First-principles data

formula, case, theory, remark, position of the 0/-2 level above the valence-band top of orthorhombic Hf0.5Zr0.5O2 [eV]
an O vacancy with 2 Al in place of Zr and Hf beside it near the interface of orthorhombic Hf0.5Zr0.5O2(100) on amorphous SiO2, 0.7 Å into the orthorhombic Hf0.5Zr0.5O2 from interface 1, HISS, one site in one model; includes a wider rearrangement of the stack; the same calculation in HSE06 missed its lab check, 6.15